| Crystal | Case | Functional | Remark | Result |
|---|---|---|---|---|
| a free-standing (001) film of 6 cation layers cut from monoclinic (P21/c) HfO2 | 2×1 cell, bare, doped with 1 Nb for Hf and 1 N for O per 53 Å² cell, dopants in the outermost cation layer | one-shot HSE06 on r2SCAN+rVV10 orbitals and geometries | not checked against measurements | Nb solution energy with monoclinic NbON as source and monoclinic HfO₂ as sink -0.276 eV per Nb |
| substrate-free ZrO₂ film 6 cation layers thick, cut parallel to the (101) plane of the tetragonal P42/nmc crystal | indexed on a 3.6 × 3.6 × 5.2 Å cell, bare, doped with 1 Nb for Zr and 1 N for O per 45 Å² cell, dopants in the second cation layer | PBEsol on r2SCAN+rVV10 geometries | not checked against measurements | Nb solution energy with monoclinic NbON as source and monoclinic ZrO₂ as sink 0.463 eV per Nb; doping-induced change in the vacuum level difference (dopant-side surface minus opposite surface) -0.01 eV |